{"formula": "rock-salt sodium hydride", "case": "carriers: holes", "xc": "PBEsol, with HSE06's band energies", "full-matrix-element hole mobility along the axis where it is largest [cm² V⁻¹ s⁻¹]": 15, "weighted hole mobility μ(m*_DOS/m_e)^(3/2) [cm² V⁻¹ s⁻¹]": 210, "τ_m (holes) [fs]": 12, "proportion of the resistance to hole transport caused by acoustic modes [%]": 65, "density of states effective mass m*_d of holes from HSE06 bands [m_e]": 5.79}
{"formula": "MgCsH3", "sg": "Pm-3m", "case": "carriers: holes", "xc": "PBEsol, with HSE06's band energies", "full-matrix-element hole mobility along the axis where it is largest [cm² V⁻¹ s⁻¹]": 150, "weighted hole mobility μ(m*_DOS/m_e)^(3/2) [cm² V⁻¹ s⁻¹]": 290, "τ_m (holes) [fs]": 58, "p-type Seebeck coefficient magnitude predicted by that model for 10¹⁸ carriers/cm³ [μV K⁻¹]": 500, "acoustic-phonon share of the inverse hole mobility 1/μ_h (nearest 5%) [%]": 10, "density of states effective mass m*_d of holes from HSE06 bands [m_e]": 1.55}